formula & symmetry & theory & V/N [A^3/atom] \\
\hline
MgNi3 & Pm-3m & r²SCAN & 11.7 \\